Simulation summary

C12H12CdO6 (space group C2221, orthorhombic) by r2SCAN + spin-orbit coupling → valence spin splitting 0.00 meV, conduction spin splitting 0.00 meV
ordered K0.5Na0.5LaBr4 (space group P2/m, monoclinic) by r2SCAN + spin-orbit coupling → valence spin splitting 0.00 meV, valence spin splitting coefficient α 0.00 eV Å, conduction spin splitting 0.00 meV, conduction spin splitting coefficient α 0.00 eV Å
K2S2O7 (space group C2/c, monoclinic) by r2SCAN + spin-orbit coupling → valence spin splitting 0.00 meV, valence spin splitting coefficient α 0.00 eV Å, conduction spin splitting 0.00 meV, conduction spin splitting coefficient α 0.00 eV Å
SbOF (space group Pbca) by r2SCAN + spin-orbit coupling → valence spin splitting 0.00 meV, valence spin splitting coefficient α 0.00 eV Å, conduction spin splitting 0.00 meV, conduction spin splitting coefficient α 0.00 eV Å
BaSrMgWO6 (space group F-43m, cubic) by r2SCAN + spin-orbit coupling → valence spin splitting 0.00 meV, conduction spin splitting 0.00 meV
C10H14O2 (space group Cc, monoclinic) by r2SCAN + spin-orbit coupling → valence spin splitting 0.00 meV, conduction spin splitting 0.00 meV
C7H14O6 (space group C2, monoclinic) by r2SCAN + spin-orbit coupling → valence spin splitting 0.00 meV, conduction spin splitting 0.00 meV
tetragonal perovskite SrZrO3 by r2SCAN + spin-orbit coupling → valence spin splitting 0.00 meV, valence spin splitting coefficient α 0.00 eV Å, conduction spin splitting 0.00 meV, conduction spin splitting coefficient α 0.00 eV Å
AgIn5Te4Se4 (space group P-42m, tetragonal) by r2SCAN + spin-orbit coupling → valence spin splitting 0.00 meV, valence spin splitting coefficient α 0.06 eV Å, conduction spin splitting 0.00 meV, conduction spin splitting coefficient α 0.15 eV Å
BaCuScTe2S (space group Cmcm, orthorhombic) by r2SCAN + spin-orbit coupling → valence spin splitting 0.00 meV, valence spin splitting coefficient α 0.00 eV Å, conduction spin splitting 0.00 meV, conduction spin splitting coefficient α 0.00 eV Å
K3PaSn2Te6 (space group C2/m, monoclinic) by r2SCAN + spin-orbit coupling → valence spin splitting 0.00 meV, valence spin splitting coefficient α 0.00 eV Å, conduction spin splitting 0.00 meV, conduction spin splitting coefficient α 0.00 eV Å
CsKMgCl4 (space group P21/m) by r2SCAN + spin-orbit coupling → valence spin splitting 0.00 meV, valence spin splitting coefficient α 0.00 eV Å, conduction spin splitting 0.00 meV, conduction spin splitting coefficient α 0.00 eV Å
K2Cd2Te2Se (space group C2/m) by r2SCAN + spin-orbit coupling → valence spin splitting 0.00 meV, valence spin splitting coefficient α 0.00 eV Å, conduction spin splitting 0.00 meV, conduction spin splitting coefficient α 0.00 eV Å
MgCd2UO6 (space group P21/c, monoclinic) by r2SCAN + spin-orbit coupling → valence spin splitting 0.00 meV, valence spin splitting coefficient α 0.00 eV Å, conduction spin splitting 0.00 meV, conduction spin splitting coefficient α 0.00 eV Å
Sr2HgO2Br2 (space group C2/m) by r2SCAN + spin-orbit coupling → valence spin splitting 0.00 meV, valence spin splitting coefficient α 0.00 eV Å, conduction spin splitting 0.00 meV, conduction spin splitting coefficient α 0.00 eV Å
LiAg4F5 (space group I4, tetragonal) by r2SCAN + spin-orbit coupling → valence spin splitting 0.00 meV, conduction spin splitting 0.00 meV
TlNi2S3 (space group P-3m1, trigonal) by r2SCAN + spin-orbit coupling → valence spin splitting 0.00 meV, valence spin splitting coefficient α 0.00 eV Å, conduction spin splitting 0.00 meV, conduction spin splitting coefficient α 0.00 eV Å
CaYAl3O7 (space group P21, monoclinic) by r2SCAN + spin-orbit coupling → valence spin splitting 0.00 meV, conduction spin splitting 0.00 meV
KPaP2 (space group R-3m) by r2SCAN + spin-orbit coupling → valence spin splitting 0.00 meV, valence spin splitting coefficient α 0.00 eV Å, conduction spin splitting 0.00 meV, conduction spin splitting coefficient α 0.00 eV Å
Ba8RhAs3Br4 (space group R-3m, rhombohedral) by r2SCAN + spin-orbit coupling → valence spin splitting 0.00 meV, valence spin splitting coefficient α 0.00 eV Å, conduction spin splitting 0.00 meV, conduction spin splitting coefficient α 0.00 eV Å
LaSBr (space group P21/c, monoclinic) by r2SCAN + spin-orbit coupling → valence spin splitting 0.00 meV, valence spin splitting coefficient α 0.00 eV Å, conduction spin splitting 0.00 meV, conduction spin splitting coefficient α 0.00 eV Å
NaLi2AsO4 (space group Pmn21, orthorhombic) by r2SCAN + spin-orbit coupling → valence spin splitting 0.00 meV, conduction spin splitting 0.00 meV
LiSrAl3N4 (space group P-1, triclinic) by r2SCAN + spin-orbit coupling → valence spin splitting 0.00 meV, valence spin splitting coefficient α 0.00 eV Å, conduction spin splitting 0.00 meV, conduction spin splitting coefficient α 0.00 eV Å
K2BaSb2O7 (space group I4/mmm, tetragonal) by r2SCAN + spin-orbit coupling → valence spin splitting 0.00 meV, valence spin splitting coefficient α 0.00 eV Å, conduction spin splitting 0.00 meV, conduction spin splitting coefficient α 0.00 eV Å
NaTlPb2Cl6 (space group R3, rhombohedral) by r2SCAN + spin-orbit coupling → valence spin splitting 9 meV, valence spin splitting coefficient α 0.21 eV Å, conduction spin splitting 290 meV, conduction spin splitting coefficient α 1.3 eV Å
Cs3Ge2Br4Cl3 (space group Imm2, orthorhombic) by r2SCAN + spin-orbit coupling → valence spin splitting 0.00 meV, valence spin splitting coefficient α 0.23 eV Å, conduction spin splitting 22 meV, conduction spin splitting coefficient α 0.49 eV Å
Bi3Se4Br (space group C2/m, monoclinic) by r2SCAN + spin-orbit coupling → valence spin splitting 0.00 meV, valence spin splitting coefficient α 0.00 eV Å, conduction spin splitting 0.00 meV, conduction spin splitting coefficient α 0.00 eV Å
Zn2HfO4 (space group C2/m, monoclinic) by r2SCAN + spin-orbit coupling → valence spin splitting 0.00 meV, valence spin splitting coefficient α 0.00 eV Å, conduction spin splitting 0.00 meV, conduction spin splitting coefficient α 0.00 eV Å
SrZn2F6 (space group P-31m, trigonal) by r2SCAN + spin-orbit coupling → valence spin splitting 0.00 meV, valence spin splitting coefficient α 0.00 eV Å, conduction spin splitting 0.00 meV, conduction spin splitting coefficient α 0.00 eV Å
Cs2Tl2SnBr6 (space group C2/m, monoclinic) by r2SCAN + spin-orbit coupling → valence spin splitting 0.00 meV, valence spin splitting coefficient α 0.00 eV Å, conduction spin splitting 0.00 meV, conduction spin splitting coefficient α 0.00 eV Å
Na3Sc3HfO8 (space group R-3m, rhombohedral) by r2SCAN + spin-orbit coupling → valence spin splitting 0.00 meV, valence spin splitting coefficient α 0.00 eV Å, conduction spin splitting 0.00 meV, conduction spin splitting coefficient α 0.00 eV Å
KVO3 (space group P21/m, monoclinic) by r2SCAN + spin-orbit coupling → valence spin splitting 0.00 meV, valence spin splitting coefficient α 0.00 eV Å, conduction spin splitting 0.00 meV, conduction spin splitting coefficient α 0.00 eV Å